{"formula": "cubic ErNiAs", "sg": "F-43m", "xc": "r²SCAN", "bulk modulus [GPa]": 112}